compound & space group & system & theory & remark & result \\
\hline
D03 triiron silicide & - & Zr-for-Fe substitution (next to 4 Fe and 4 Si), 1 in 24 & r²SCAN & - & density of states within about 0.4 eV of the Fermi energy 0.670 states/eV per atom; DOS spin polarization near E$_F$ -44.67 %; total magnetization of the cell 51.91 μB; maximum spin magnetic moment on a single atom 2.767 μB \\
Hf$_3$Zr$_2$C$_3$N$_2$ & Cm & - & HSE06 & - & density of states within about 0.4 eV of the Fermi energy 0.183 states/eV per atom \\
Sn$_2$SSe$_2$Te & Imm2 & In-for-Sn substitution (next to 1 S, 3 Se and 2 Te), 1 in 12 & LDA & - & density of states within about 0.4 eV of the Fermi energy 0.234 states/eV per atom \\
ordered Sn$_{0.125}$Si$_{0.875}$ & P2$_1$/m & Al-for-Sn substitution, 25% Al & PBEsol & - & density of states within about 0.4 eV of the Fermi energy 0.100 states/eV per atom \\
Ta$_2$W$_2$S$_3$Se$_5$ & Pm & neutral Se self-interstitial, 24-atom cell & r2SCAN+D3(BJ) & doubtful: the cells may differ in a second way, such as a distortion that only some of them made, so their differences needn't come from the stated change & density of states within about 0.4 eV of the Fermi energy 0.298 states/eV per atom \\
Pd5HgSe & P4/mmm & - & r²SCAN & - & density of states within about 0.4 eV of the Fermi energy 0.359 states/eV per atom \\
MgV$_6$P$_4$ & P$\bar{6}$m2 & C-for-P substitution (6-fold site), 1 in 12 & BEEF-vdW & - & density of states within about 0.4 eV of the Fermi energy 0.824 states/eV per atom \\
Sr$_3$MgY$_3$S$_8$ & R$\bar{3}$m & N-for-S substitution (6-fold site), 1 in 16 & SG4 & - & density of states within about 0.4 eV of the Fermi energy 0.137 states/eV per atom \\
cubic Co3AuN & Pm-3m & Ga_Au defect, 1 in 8 & PBEsol & - & density of states within about 0.4 eV of the Fermi energy 1.067 states/eV per atom; DOS spin polarization near E$_F$ -61.40 %; total magnetization of the cell 31.19 μB; maximum spin magnetic moment on a single atom 1.297 μB \\
ZrTi$_2$Al$_5$ & I4/mmm & Sn-for-Al substitution (next to 8 Al and 4 Zr), 1 in 25 & BEEF-vdW & - & density of states within about 0.4 eV of the Fermi energy 0.537 states/eV per atom \\
silver & Fm$\bar{3}$m & substitutional W impurity, 1 in 27 & r²SCAN & doubtful & density of states within about 0.4 eV of the Fermi energy 0.433 states/eV per atom \\
Sc$_3$ZrN$_4$ & Cmmm & neutral N vacancy (next to 4 Sc and 2 Zr), 32-atom cell & BEEF-vdW & - & density of states within about 0.4 eV of the Fermi energy 0.207 states/eV per atom \\
Sc2NiGa & P4/mmm & - & BEEF-vdW & - & density of states within about 0.4 eV of the Fermi energy 0.671 states/eV per atom \\
CuSbSnS$_4$ & Imma & Pb-for-Sn substitution, 1 in 4 & r2SCAN+SOC & - & density of states within about 0.4 eV of the Fermi energy 0.301 states/eV per atom \\
CuGaAl & P4/nmm & - & LDA & - & density of states within about 0.4 eV of the Fermi energy 0.281 states/eV per atom \\
HfNi$_2$B$_2$ & I4/mmm & - & r2SCAN+rVV10 & - & density of states within about 0.4 eV of the Fermi energy 0.507 states/eV per atom \\
AgCu$_3$ & P4/mmm & neutral Ag vacancy, 32-atom cell & LDA & - & density of states within about 0.4 eV of the Fermi energy 0.290 states/eV per atom \\
Hf$_4$N$_5$ & I4/m & - & r²SCAN & - & density of states within about 0.4 eV of the Fermi energy 0.179 states/eV per atom \\
Hf4S5Se2Te & Cm & neutral Hf vacancy (next to 3 S, 1 Se and 2 Te), 24-atom cell & r2SCAN+rVV10 & doubtful: the average over energy may be far from the value at the Fermi level itself, and can even change the other way & density of states within about 0.4 eV of the Fermi energy 0.029 states/eV per atom \\
LaGe$_3$ & R$\bar{3}$m & neutral He at an interstitial site, 48-atom cell & SG4 & - & density of states within about 0.4 eV of the Fermi energy 0.477 states/eV per atom \\
full-Heusler MnCo$_2$Al & - & Au-for-Co substitution, 1 in 16 & N12 & - & density of states within about 0.4 eV of the Fermi energy 0.531 states/eV per atom; DOS spin polarization near E$_F$ 66.93 %; total magnetization of the cell 34.02 μB; maximum spin magnetic moment on a single atom 2.719 μB \\
ZrCu$_5$ & P6/mmm & neutral Cu vacancy (8-fold site), 36-atom cell & r²SCAN & - & density of states within about 0.4 eV of the Fermi energy 0.615 states/eV per atom \\
U$_3$As$_4$ & I$\bar{4}$3d & Y-for-U substitution, 1 in 12 & r²SCAN & - & density of states within about 0.4 eV of the Fermi energy 0.763 states/eV per atom; DOS spin polarization near E$_F$ 80.16 %; total magnetization of the cell 21.01 μB; maximum spin magnetic moment on a single atom 2.045 μB \\
HfZrPd$_2$Ge$_4$ & P4mm & - & r²SCAN & - & density of states within about 0.4 eV of the Fermi energy 0.512 states/eV per atom \\
HfZr$_2$Co$_3$ & P$\bar{3}$m1 & vanadium-for-Zr substitution (site 1 of 3), 1 in 12 & PBEsol & - & density of states within about 0.4 eV of the Fermi energy 0.987 states/eV per atom; DOS spin polarization near E$_F$ 2.66 %; total magnetization of the cell 14.29 μB; maximum spin magnetic moment on a single atom 1.675 μB \\
Cu$_3$FeSe$_4$ & P$\bar{4}$3m & Al-for-Fe substitution, 1 in 4 & r²SCAN & - & density of states within about 0.4 eV of the Fermi energy 0.539 states/eV per atom; DOS spin polarization near E$_F$ 39.11 %; total magnetization of the cell 7.116 μB; maximum spin magnetic moment on a single atom 3.085 μB \\
Mg$_3$Y$_2$Co$_2$ & P2/m & - & PBEsol & - & density of states within about 0.4 eV of the Fermi energy 0.853 states/eV per atom \\
Ti$_2$NbRu$_6$Al$_3$ & C2/m & neutral Al vacancy (site 2 of 2), 24-atom cell & WC & - & density of states within about 0.4 eV of the Fermi energy 0.804 states/eV per atom \\
Pt4Cu & C2/m & Fe substituting for Cu, 1 in 6 & PBEsol & doubtful: the average over energy may be far from the value at the Fermi level itself, and can even change the other way & density of states within about 0.4 eV of the Fermi energy 1.107 states/eV per atom \\
Zr$_{10}$Mo$_{10}$BC$_{14}$ & P1 & - & PBEsol & - & density of states within about 0.4 eV of the Fermi energy 0.445 states/eV per atom \\
Zr4TaS10 & C2/m & - & LDA & - & density of states within about 0.4 eV of the Fermi energy 0.287 states/eV per atom \\
SrAg5 & F-43m & neutral Ag vacancy (16-fold site), 24-atom cell & HSE12 & - & density of states within about 0.4 eV of the Fermi energy 0.282 states/eV per atom \\